DFT results

At the optB88-vdW level, NbMoS₃Se (#156) shows a DOS within ~0.4 eV of E_F of 0.369 states/eV per atom.

According to LDA, MgCr6Al2GaAs3 (P-6m2) (+1% biaxial strain in the (0001) plane, other dimensions held) has a DOS within ~0.4 eV of E_F of 0.773 states/eV per atom.

According to r²SCAN, Y2Pt8GaAl (Cmmm) has a DOS within ~0.4 eV of E_F of 0.359 states/eV per atom.

At the LDA level, Ti₆AlSiC₄ (#187) shows a DOS within ~0.4 eV of E_F of 0.324 states/eV per atom.

At the r²SCAN level, Ni₃AgCu₂Sn₂ (#65) shows a DOS within ~0.4 eV of E_F of 0.487 states/eV per atom.

According to optB88-vdW, WZrTe₄ (#11) (on the lattice of WMoTe4) has a DOS within ~0.4 eV of E_F of 0.383 states/eV per atom.

At the optB88-vdW level, ordered Mo₀.₂₅W₀.₇₅Te₂ (#6) (-3.6% uniaxial strain along [100]) (remark: doubtful: the cells may differ in a second way, such as a distortion that only some of them made, so their differences needn't come from the stated change) shows a DOS within ~0.4 eV of E_F of 0.265 states/eV per atom.

According to PBEsol, MnPt5Ni6 (P4/mmm) (+2% biaxial strain in the (001) plane) has a DOS within ~0.4 eV of E_F of 1.479 states/eV per atom, a spin polarization ratio near the Fermi energy of -23.16 %, a largest local magnetic moment (spin contribution) of 3.302 μB, an energy relative to the unstrained structure of 5.934 meV atom⁻¹ and a mean in-plane stress (negative in compression) of 3.418 GPa.